First-principles data

formula	case	functional	remark	solution energy (taking up bixbyite Sc2O3 and giving off monoclinic HfO2) [eV per Sc]	magnitude of the change on doping in the vacuum-level step [eV]
unsupported (-111) nanosheet comprising 6 cationic layers of m-HfO2 (P21/c)	clean film with 2 Sc on the Hf sublattice and 1 O vacancy per cell (A = 44 Å²), Sc in the center layers	PBEsol on r2SCAN+rVV10 geometries	not checked against measurements	0.728	0.12